Computed values

Calculations on Cs3Ca2NpSe6 (cesium calcium neptunium selenide) (C2/m, monoclinic) with r2SCAN+rVV10 yield an electron density of states mass of 5.6 m_e, an effective density of conduction states at 300 K of 3.3e+20 per cm³, a distance to the next conduction band of its spin of 0.00 eV, a hole mass of 5.9 m_e, a hole density of states mass of 7.7 m_e and an effective density of valence states at 300 K of 5.3e+20 per cm³.